First-principles data

hydroxylated monoclinic ZrO2(-111) surface (4.5 bridging OH/nm²), N atom (bonded to 2 H and N, and to Zr of the surface) of intact adsorbed N2H4, θ = 0.75 nm⁻² by r2SCAN on r2SCAN+rVV10 geometries -> net Bader charge of the nitrogen atom in the ground state -0.87 e, Bader charge on N in the core-hole state, including the charge of the hole -1.00 e, number of electrons gained by the adsorbate on core-hole formation from Bader analysis, which overestimates the charge transfer 0.17
amorphous In-Zn oxide (In:Zn = 1:5), O vacancy with one H 3.3 Å away (charge 0; as H on metal; the missing O was bonded to 4 Zn; the metals nearest to the vacant site are In at 1.8 Å, Zn at 2.0 Å, Zn at 2.1 Å, In at 2.5 Å and Zn at 3.4 Å) by HSE06 on r2SCAN geometries (remark: not checked against measurements; a learned potential made the glass; it may ionize in a larger cell; this form is never the stable one in HSE06) -> root-mean-square width of the entire electron spin resonance spectrum arising from indium, gallium and hydrogen hyperfine interactions 122.6 mT, overall ESR hyperfine broadening from In, Ga and H nuclei (standard deviation σ, single dominant nucleus excluded) 6.9 mT, spin participation ratio (as a fraction of a cell of about 150 atoms) 0.062
monoclinic hafnia in #14, hafnium-site zirconium next to hafnium-site scandium (Zr(Hf)–Sc(Hf)), charge +1, spin 1, about C1 symmetry, nucleus: O with 1 Zr at 2.04 Å, 1 Hf at 2.07 Å and 1 Sc at 2.16 Å, 2.56 Å from the atom with the most spin by HSE -> PAW-sphere p spin population of the atom 0.073 electrons
β-ZrF4(-111) surface, ligand transfer F* + AlCl(CH3)2 → Cl* + AlF(CH3)2, which hands Cl to a top Zr atom (originally bonded to 6 F), surface area of 1.80 nm² per cell by rev-vdW-DF2//r2SCAN+rVV10 (remark: r2SCAN+rVV10 missed its lab check on barriers; a barrierless path may exist; a higher saddle may lie on the way; a lower path may exist) -> intrinsic barrier from the adsorbed state 0.62 eV, E_TS relative to the separated reactants -0.43 eV, backward barrier from the adsorbed product state 0.68 eV, overall activation barrier including product desorption (maximum energy increase from any state to a subsequent one) 1.16 eV
amorphous In-Ga-Zn oxide (In:Ga:Zn = 1:3:6), Ga atom (with a share of the trapped electrons; neighbours O at 1.87, 1.99, 2.00 and 2.07 Å; nearest metal Ga at 2.47 Å; 2.6 Å from the defect) at interstitial H (charge -1; as a hydroxyl; nearest metals Zn at 2.4 Å, In at 2.6 Å, Ga at 2.6 Å, Ga at 2.6 Å and Zn at 2.7 Å) by LAK on r2SCAN geometries (remark: such values missed their lab check; a learned potential made the glass; metals trap two of the electrons, and in HSE06 such forms are almost never as stable as charge +1) -> gallium-71 quadrupolar coupling C_Q -21.0 MHz, electric field gradient asymmetry parameter 0.68
low-cristobalite SiO2(101) (single-silanol coverage: 4.9 nm⁻²), band of the bend of CH bonded to two C and Ru (the 2nd highest in wavenumber of 5 such; one mode per cell) at the reacting site before the step O-Ru(C5H5)* + H2O → O-Ru(OH)* + CpH (earlier: RuCp2 binds at O-H and loses Cp as CpH), in-plane cell area of 1.6 nm² by GGA-PBEsol (remark: not checked against measurements; rough, from few k-points) -> IR intensity per cell summed over both in-plane directions 0.1 km/mol
aqueous Zr-O scission with HF as the etching species (Zr(OH)3-OZr(OH)3 cluster for ZrO2), 2 additional explicit water molecules, 1 M etchant, pathway in which the metal first binds the incoming group by PBE0-D3(BJ)/SMD//B3LYP-D4 (remark: this method missed its lab check; includes the metal's uptake of water; the metal may hold too few waters; forms with a further bridge, which can be much lower, were left out) -> G_rel of the product complex (25 °C, reference: infinitely separated reactants) -43.1 kJ/mol
gas-phase formation of PtClF5 and SiH2ClF from PtF6 and SiH2Cl2 via ligand exchange by ωB97M-V//ωB97X-D3(BJ) (remark: not checked against measurements; strong spin-orbit coupling is left out) -> heat of reaction ΔH at 298 K -123.5 kJ/mol, ΔG_rxn (100 °C, 1 bar) -131.7 kJ/mol, ΔG_rxn (200 °C, 1 bar) -133.9 kJ/mol, ΔG_rxn (300 °C, 1 bar) -136.0 kJ/mol, ΔG_rxn (400 °C, 1 bar) -138.2 kJ/mol